amorphous Al21Si10Te69 oxide by r2SCAN+rVV10 (remark: a learned potential made the glass; this method failed its lab check; its conductivities tend to be low) => κAF at 100 K 0.311 W m⁻¹ K⁻¹, κAF at 150 K 0.404 W m⁻¹ K⁻¹, κAF at 200 K 0.467 W m⁻¹ K⁻¹, κAF at 250 K 0.512 W m⁻¹ K⁻¹, κAF at 400 K 0.587 W m⁻¹ K⁻¹, κAF at 500 K 0.611 W m⁻¹ K⁻¹
melt-quenched amorphous SiO1.505N0.33 by r2SCAN+rVV10 (remark: a learned potential made the glass; this method failed its lab check; its conductivities tend to be low) => κAF at 100 K 0.453 W m⁻¹ K⁻¹, κAF at 150 K 0.661 W m⁻¹ K⁻¹, κAF at 200 K 0.810 W m⁻¹ K⁻¹, κAF at 250 K 0.919 W m⁻¹ K⁻¹, κAF at 400 K 1.11 W m⁻¹ K⁻¹, κAF at 500 K 1.19 W m⁻¹ K⁻¹
melt-quenched amorphous 72.4HfO2·19.5SiO2·8.1Bi2O3 by r2SCAN+rVV10 (remark: a learned potential made the glass; this method failed its lab check; its conductivities tend to be low) => κAF at 100 K 0.331 W m⁻¹ K⁻¹, κAF at 150 K 0.452 W m⁻¹ K⁻¹, κAF at 200 K 0.546 W m⁻¹ K⁻¹, κAF at 250 K 0.614 W m⁻¹ K⁻¹, κAF at 400 K 0.725 W m⁻¹ K⁻¹, κAF at 500 K 0.760 W m⁻¹ K⁻¹
melt-quenched amorphous 43.7SiO2·41.4HfO2·14.9La2O3 by r2SCAN+rVV10 (remark: a learned potential made the glass; this method failed its lab check; its conductivities tend to be low) => κAF at 600 K 0.715 W m⁻¹ K⁻¹
melt-quenched amorphous Hf0.54Y0.38Al0.08O1.309N0.307 by r2SCAN+rVV10 (remark: a learned potential made the glass; this method failed its lab check; its conductivities tend to be low) => κAF at 100 K 0.411 W m⁻¹ K⁻¹, κAF at 150 K 0.558 W m⁻¹ K⁻¹, κAF at 200 K 0.665 W m⁻¹ K⁻¹, κAF at 250 K 0.742 W m⁻¹ K⁻¹, κAF at 400 K 0.864 W m⁻¹ K⁻¹, κAF at 500 K 0.901 W m⁻¹ K⁻¹
melt-quenched amorphous Si62C38 (ρ = 2.280 g/cm³) by r2SCAN+rVV10 (remark: a learned potential made the glass; this method failed its lab check; its conductivities tend to be low) => κAF at 600 K 0.891 W m⁻¹ K⁻¹
amorphous Ge50Si20Se30 by r2SCAN+rVV10 (remark: a learned potential made the glass; this method failed its lab check; its conductivities tend to be low) => κAF at 100 K 0.219 W m⁻¹ K⁻¹, κAF at 150 K 0.243 W m⁻¹ K⁻¹, κAF at 200 K 0.253 W m⁻¹ K⁻¹, κAF at 250 K 0.258 W m⁻¹ K⁻¹, κAF at 400 K 0.265 W m⁻¹ K⁻¹, κAF at 500 K 0.266 W m⁻¹ K⁻¹
melt-quenched amorphous Hf0.95Al0.05O1.587N0.258 by r2SCAN+rVV10 (remark: a learned potential made the glass; this method failed its lab check; its conductivities tend to be low) => κAF at 600 K 1.02 W m⁻¹ K⁻¹
melt-quenched amorphous 57.8HfO2·35.3ZrO2·7Al2O3 by r2SCAN+rVV10 (remark: a learned potential made the glass; this method failed its lab check; its conductivities tend to be low) => κAF at 100 K 0.409 W m⁻¹ K⁻¹, κAF at 150 K 0.586 W m⁻¹ K⁻¹, κAF at 200 K 0.722 W m⁻¹ K⁻¹, κAF at 250 K 0.821 W m⁻¹ K⁻¹, κAF at 400 K 0.983 W m⁻¹ K⁻¹, κAF at 500 K 1.03 W m⁻¹ K⁻¹
melt-quenched amorphous Ge5Se63S32 by r2SCAN+rVV10 (remark: a learned potential made the glass; this method failed its lab check; its conductivities tend to be low) => κAF at 100 K 0.114 W m⁻¹ K⁻¹, κAF at 150 K 0.119 W m⁻¹ K⁻¹, κAF at 200 K 0.121 W m⁻¹ K⁻¹, κAF at 250 K 0.122 W m⁻¹ K⁻¹, κAF at 400 K 0.123 W m⁻¹ K⁻¹, κAF at 500 K 0.123 W m⁻¹ K⁻¹
amorphous Ge5S48Te47 by r2SCAN+rVV10 (remark: a learned potential made the glass; this method failed its lab check; its conductivities tend to be low) => κAF at 100 K 0.136 W m⁻¹ K⁻¹, κAF at 150 K 0.144 W m⁻¹ K⁻¹, κAF at 200 K 0.147 W m⁻¹ K⁻¹, κAF at 250 K 0.148 W m⁻¹ K⁻¹, κAF at 400 K 0.150 W m⁻¹ K⁻¹, κAF at 500 K 0.151 W m⁻¹ K⁻¹
amorphous Sb37Ge30Se33 by r2SCAN+rVV10 (remark: a learned potential made the glass; this method failed its lab check; its conductivities tend to be low) => κAF at 100 K 0.154 W m⁻¹ K⁻¹, κAF at 150 K 0.162 W m⁻¹ K⁻¹, κAF at 200 K 0.165 W m⁻¹ K⁻¹, κAF at 250 K 0.167 W m⁻¹ K⁻¹, κAF at 400 K 0.168 W m⁻¹ K⁻¹, κAF at 500 K 0.169 W m⁻¹ K⁻¹
melt-quenched amorphous Sb39Se27S34 by r2SCAN+rVV10 (remark: a learned potential made the glass; this method failed its lab check; its conductivities tend to be low) => κAF at 100 K 0.156 W m⁻¹ K⁻¹, κAF at 150 K 0.170 W m⁻¹ K⁻¹, κAF at 200 K 0.176 W m⁻¹ K⁻¹, κAF at 250 K 0.179 W m⁻¹ K⁻¹, κAF at 400 K 0.183 W m⁻¹ K⁻¹, κAF at 500 K 0.184 W m⁻¹ K⁻¹
melt-quenched amorphous 50Ta2O5·50Y2O3 by r2SCAN+rVV10 (remark: a learned potential made the glass; this method failed its lab check; its conductivities tend to be low) => κAF at 600 K 0.896 W m⁻¹ K⁻¹
amorphous Al82La18 oxide by r2SCAN+rVV10 (remark: a learned potential made the glass; this method failed its lab check; its conductivities tend to be low) => κAF at 100 K 0.454 W m⁻¹ K⁻¹, κAF at 150 K 0.698 W m⁻¹ K⁻¹, κAF at 200 K 0.885 W m⁻¹ K⁻¹, κAF at 250 K 1.02 W m⁻¹ K⁻¹, κAF at 400 K 1.25 W m⁻¹ K⁻¹, κAF at 500 K 1.32 W m⁻¹ K⁻¹
melt-quenched amorphous 33.3Ta2O5·40TiO2·26.7PbO by r2SCAN+rVV10 (remark: a learned potential made the glass; this method failed its lab check; its conductivities tend to be low) => κAF at 600 K 0.804 W m⁻¹ K⁻¹
melt-quenched amorphous 71.8TiO2·28.2Ta2O5 by r2SCAN+rVV10 (remark: a learned potential made the glass; this method failed its lab check; its conductivities tend to be low) => κAF at 600 K 1.04 W m⁻¹ K⁻¹
amorphous Si48B27N25 at 2.576 g/cm³ by r2SCAN+rVV10 (remark: a learned potential made the glass; this method failed its lab check; its conductivities tend to be low) => κAF at 600 K 1.05 W m⁻¹ K⁻¹
melt-quenched amorphous 61TiO2·39HfO2 by r2SCAN+rVV10 (remark: a learned potential made the glass; this method failed its lab check; its conductivities tend to be low) => κAF at 600 K 1.17 W m⁻¹ K⁻¹
melt-quenched amorphous B69N10H21 (at.%, ρ = 1.824 g/cm³) by r2SCAN+rVV10 (remark: a learned potential made the glass; the alloy has partly unmixed; this method failed its lab check; its conductivities tend to be low) => κAF at 600 K 1.24 W m⁻¹ K⁻¹
melt-quenched amorphous 69.3TiO2·24.2Nb2O5·6.5La2O3 by r2SCAN+rVV10 (remark: a learned potential made the glass; this method failed its lab check; its conductivities tend to be low) => κAF at 100 K 0.431 W m⁻¹ K⁻¹, κAF at 150 K 0.609 W m⁻¹ K⁻¹, κAF at 200 K 0.740 W m⁻¹ K⁻¹, κAF at 250 K 0.835 W m⁻¹ K⁻¹, κAF at 400 K 0.994 W m⁻¹ K⁻¹, κAF at 500 K 1.05 W m⁻¹ K⁻¹
amorphous Ga45In45Zn10 oxide by r2SCAN+rVV10 (remark: a learned potential made the glass; this method failed its lab check; its conductivities tend to be low) => κAF at 100 K 0.465 W m⁻¹ K⁻¹, κAF at 150 K 0.613 W m⁻¹ K⁻¹, κAF at 200 K 0.713 W m⁻¹ K⁻¹, κAF at 250 K 0.781 W m⁻¹ K⁻¹, κAF at 400 K 0.885 W m⁻¹ K⁻¹, κAF at 500 K 0.916 W m⁻¹ K⁻¹
melt-quenched amorphous 83SnO2·17Al2O3 by r2SCAN+rVV10 (remark: a learned potential made the glass; this method failed its lab check; its conductivities tend to be low) => κAF at 100 K 0.411 W m⁻¹ K⁻¹, κAF at 150 K 0.568 W m⁻¹ K⁻¹, κAF at 200 K 0.684 W m⁻¹ K⁻¹, κAF at 250 K 0.768 W m⁻¹ K⁻¹, κAF at 400 K 0.904 W m⁻¹ K⁻¹, κAF at 500 K 0.947 W m⁻¹ K⁻¹
amorphous La88Ti12 oxide by r2SCAN+rVV10 (remark: a learned potential made the glass; this method failed its lab check; its conductivities tend to be low) => κAF at 600 K 0.830 W m⁻¹ K⁻¹